## bare Ir(111) slab, surface Ir atom (bonded to 9 Ir, and to C of the adsorbate; 0.2 Å above the adsorbate-free surface's top heavy atom; one of 2 alike) beside reacted GaEt3 (split into C2H5Ga (on Ir) and 2 × C2H5 (on Ir)), adsorbed at a surface density of 0.98 × 10¹⁴ per cm²
r2SCAN on r2SCAN+rVV10 geometries results
remark: other products may be lower
net Bader charge of the iridium atom in the ground state: 0.07 e
final-state Bader charge of Ir, including the core-hole charge: -0.11 e

## interstitially incorporated Ir in amorphous Ga₂O₃, charge state q = -1, lowest-energy site per supercell, averaged over supercells
r2SCAN results
remark: a learned potential made the glass; charge or spin leaves the guest in some cells
net atomic charge of Ir from Bader analysis: 0.28 e
total spin moment M_tot: 0.0 μ_B

## MoP (space group P-6m2, #187), interstitial Ir
r2SCAN results
q_Bader(Ir): -1.19 e
μ(Ir): 0 μ_B
relaxation volume: 23.2 Å³
d_min(Ir-P): 2.14 Å
d_min(Ir-Mo): 2.63 Å